DFT results

Task: estimate the r2SCAN result for LaYSc2O6 (space group P4/mmm).
Answer: cell volume per atom 13 A^3/atom

Task: estimate the PBE result for Li$_2$TaNbO$_6$ (space group P4/m, No. 83).
Answer: electron band mass 0.46 mₑ

Task: estimate the PET-MAD-S 1.6 (machine-learned potential) result for hexagonal diamond silicon (space group P6$_3$/mmc, No. 194).
Answer: G$_{Hill}$ 55.51 GPa, Hill Young's modulus E$_H$ 137.4 GPa, relative energy (diamond lattice taken as zero) 15.99 meV atom⁻¹, Poisson's ratio from the Hill-averaged bulk and shear moduli 0.237, theoretical Vickers hardness (H$_v$, empirical model) 8.382 GPa and longitudinal sound velocity v$_l$ (polycrystalline) 8.359 km s⁻¹
Experimentally, Si (Fd-3m) has a shear modulus of 63.7 GPa (300 K, sqrt(C44(C11-C12)/2) from single-crystal constants), a Vickers hardness of 11.7 GPa (175 g load) and a longitudinal speed of sound of 8.4 km/s (298 K). Experimentally, Si (amorphous) has a Poisson's ratio of 0.22 (298 K). Experimentally, Si (phase not stated) has a Young's modulus of 164 GPa (polycrystal, indentation modulus, as-grown fluidized-bed granules, nanoindentation).

Task: estimate the PET-OMat-S+D3(BJ) (machine-learned potential) result for t-zirconia.
Answer: G$_{Hill}$ 74.85 GPa, Hill Young's modulus E$_H$ 197.3 GPa, elastic tensor component C$_{11}$ 364.7 GPa, elastic tensor component C$_{12}$ 212.8 GPa, elastic tensor component C$_{13}$ 60.47 GPa and elastic tensor component C$_{33}$ 286.1 GPa
As measured, ZrO2 (P42/nmc) has a Young's modulus of 210 GPa (tetragonal, ceramic, approximate value, Y2O3-stabilised). As measured, ZrO2 (baddeleyite, P21/c) has a shear modulus of 97 GPa.

Q: What does LDA give for Hf$_3$ZrO$_8$ (space group Amm2, No. 38) (+1.6% biaxial strain in the (100) plane)?
A: The calculated E$_g$ is 4.2 eV.

Task: estimate the PBEsol+D3(BJ) result for rhombohedral antimony (+3.6% biaxial strain in the (0001) plane).
Answer: average Fermi velocity 6.667 10⁵ m/s, total energy per atom referenced to zero strain 21.90 meV atom⁻¹ and half-trace of the in-plane stress tensor (compression negative) 3.189 GPa

Q: What does PBEsol give for ScGaS$_2$Se (space group P2/m, No. 10) (remark: doubtful)?
A: The DOS within ~0.2 eV of E$_F$ is 0.104 states/eV per atom.

Task: estimate the PBE+D3(BJ) result for NbWV$_2$S$_8$ (space group P$\bar{6}$m2, No. 187) (no spin).
Answer: cell volume per atom 17 A^3/atom